DFT results

Mg3ZnGa (C2/m, #12) | DFT-r2SCAN | ε_1 at 633 nm: -16 | ε″(633 nm): 35
NbV2Ga (P4/mmm, #123) | DFT-r2SCAN | ε_1 at 633 nm: 7.1 | ε″(633 nm): 30
LaNiRhSbP (P4/nmm, #129) | DFT-r2SCAN | ε_1 at 633 nm: 4.2 | ε″(633 nm): 19
PdIrTe3 (Cmc2_1, #36) | DFT-r2SCAN | ε_1 at 633 nm: 4.0 | ε″(633 nm): 15
Zr6CuSb2 (P-62m, #189) | DFT-r2SCAN | ε_1 at 633 nm: 5.6 | ε″(633 nm): 21
Ba4Pt3Ga (Pmm2) | DFT-r2SCAN | ε_1 at 633 nm: 3.5 | ε″(633 nm): 14
Nb2CS MAX phase | DFT-r2SCAN | ε_1 at 633 nm: -12 | ε″(633 nm): 16
PtGaO4 (I4_1md, #109) | DFT-r2SCAN | ε_1 at 633 nm: 3.4 | ε″(633 nm): 1.9
Sr2PdIn2Sn4 (I4/mmm, #139) | DFT-r2SCAN | ε_1 at 633 nm: -8.0 | ε″(633 nm): 23
La2YAg2Al7 (R-3m, #166) | DFT-r2SCAN | ε_1 at 633 nm: 0.19 | ε″(633 nm): 34
fluorite-type niobium dihydride (Fm-3m, #225) | DFT-r2SCAN | ε_1 at 633 nm: -0.46 | ε″(633 nm): 14
Pt6Cu5P (C2/m) | DFT-r2SCAN | ε_1 at 633 nm: -3.0 | ε″(633 nm): 23
ZnGa6Sn (P4/mmm) | DFT-r2SCAN | ε_1 at 633 nm: -57 | ε″(633 nm): 21
BaBiAs2 (C2/m, #12) | r2SCAN+rVV10 | ε_1 at 633 nm: 12 | ε″(633 nm): 16
Sn4SbP2 (R-3m, #166) | r2SCAN+rVV10 | ε_1 at 633 nm: -24 | ε″(633 nm): 39
Ca2Au7Al12 (P-3) | DFT-r2SCAN | ε_1 at 633 nm: -8.0 | ε″(633 nm): 20
ordered LaIn0.2Al0.8 (P4/mmm, #123) | DFT-r2SCAN | ε_1 at 633 nm: -4.2 | ε″(633 nm): 20
ZrFe4Cu (F-43m, #216) | DFT-r2SCAN | ε_1 at 633 nm: -4.7 | ε″(633 nm): 24
Mg2PtSn2 (C2/m, #12) | DFT-r2SCAN | ε_1 at 633 nm: 3.3 | ε″(633 nm): 19
Ba2CuGa3Al4 (P-4m2, #115) | DFT-r2SCAN | ε_1 at 633 nm: 2.7 | ε″(633 nm): 26
Pd3Zn2Al2 (R-3m) | DFT-r2SCAN | ε_1 at 633 nm: -17 | ε″(633 nm): 12
Ag9Au2Sn (P4/mmm) | DFT-r2SCAN | ε_1 at 633 nm: -20 | ε″(633 nm): 7.7
BaPdSnSi2 (I4mm) | DFT-r2SCAN | ε_1 at 633 nm: 4.0 | ε″(633 nm): 16
Mg3RhGa3 (C2/m, #12) | DFT-r2SCAN | ε_1 at 633 nm: -8.4 | ε″(633 nm): 18